Computed values

Sr3Ca3GeS8 (R-3m)
functional: DD-r²SCANH+SOC
theoretical minimum direct band gap: 2.117 eV

Ba2ZrTiO6 (C2/m), cell parameters taken from Sr2ZrTiO6
functional: revPBE0
theoretical minimum direct band gap: 4.824 eV

cubic AlSb, uniaxial [110] strain of +2%, laterally clamped
functional: DFT-LDA
theoretical minimum direct band gap: 1.030 eV
measured: unstrained AlSb (zincblende, F-43m): smallest direct gap 2.22 eV

FeSi-type OsSi
functional: SOGGA11-X
theoretical minimum direct band gap: 2.909 eV
measured: band gap 0.34 eV (direct)

AgTaO3 (C2/m), (010)-plane biaxial strain: -0.8%
functional: r2SCAN meta-GGA
theoretical minimum direct band gap: 2.270 eV

Ba2TlTaO6 (Fm-3m), uniaxial strain ∥ [001]: +0.8%
functional: TASK
theoretical minimum direct band gap: 3.464 eV

CdZn4S2Te3 (R3m), (10-10)-plane biaxial strain: -1.6%
functional: HSE06 hybrid DFT
theoretical minimum direct band gap: 1.315 eV
strain energy per atom: 4.127 meV atom⁻¹
mean in-plane stress (negative in compression): -1.579 GPa

α-rhombohedral B, under 5 GPa pressure
functional: HSE06 hybrid DFT
theoretical minimum direct band gap: 2.417 eV
measured: B (amorphous): smallest direct gap 2.08 eV (298 K, onset of direct absorption, tentative assignment, 0.37 um film, optical absorption)

Be2Cd2HgTe5 (R3m)
functional: HSE06 hybrid DFT
theoretical minimum direct band gap: 1.358 eV

Cs3LaY2S6 (Cm), on the lattice of Cs3LaSc2S6
functional: DD-r²SCANH
theoretical minimum direct band gap: 4.219 eV

Ca5TeSe4 (Immm)
functional: rev-vdW-DF2
theoretical minimum direct band gap: 1.878 eV

PbTe (P63/mmc)
functional: HSE06 hybrid DFT
theoretical minimum direct band gap: 0.498 eV
measured: PbTe (rocksalt, Fm-3m): smallest direct gap 0.32 eV (300 K, direct)

CaGaH5 (P21)
functional: GW (G0W0 from r²SCAN)
theoretical minimum direct band gap: 4.887 eV

KF2H (P63/mmc)
functional: HISS
theoretical minimum direct band gap: 9.762 eV

MgZnPb2As4 (I-4)
functional: HISS
theoretical minimum direct band gap: 0.439 eV
directionally averaged hole effective mass (harmonic mean): 0.081 m0

ZrGeO4 (I41/amd), (001)-plane biaxial strain: -1%
functional: DFT-LDA
theoretical minimum direct band gap: 4.350 eV